{"formula": "Pca2_1 HfO2 (001) slab in vacuum (6 cation layers)", "case": "polar axis c, 1×2 cell, with 2 × (OH⁻ added on the positive face and H⁺ added on the negative face), doped with 1 Zr for Hf per 52 Å² cell, dopants in the middle layers", "xc": "r²SCAN+rVV10", "remark": "not checked against measurements; sensitive to the arrangement of H; the k-mesh can miss a band edge", "ionization potential E_vac − E_VBM at the positively polarized surface [eV]": 6.92, "ionization energy of the negative polar surface [eV]": 5.83, "E_vac − E_CBM at the positive polar face [eV]": 2.73, "depth of the conduction band minimum below the vacuum level of the negative polar face [eV]": 1.64, "calculated bandgap energy (counting any surface states) [eV]": 4.19}
{"formula": "unsupported c-ZrO2(111) film (P-43m, 5 cation layers)", "case": "after adsorption of 1 HF per 45 Å² on each of the two surfaces", "xc": "r²SCAN+rVV10", "remark": "not checked against measurements; the film left that phase as it relaxed, and what it became depends on the search; sensitive to the arrangement of H; the k-mesh can miss a band edge", "energy from the valence band maximum to the vacuum level (average of both surfaces) [eV]": 7.62, "electron affinity averaged over both surfaces [eV]": 3.10, "calculated bandgap energy (counting any surface states) [eV]": 4.52}
{"formula": "M-phase (P21/c) HfO2 (-111) film with 5 layers of metal ions and vacuum on both sides", "case": "in-plane lattice constants optimized, areas taken before relaxation, unpassivated", "xc": "r²SCAN+rVV10", "remark": "the same calculation in HSE06 missed its lab check; the k-mesh can miss a band edge", "bulk-referenced ionization potential (average of the two surfaces) [eV]": 7.28}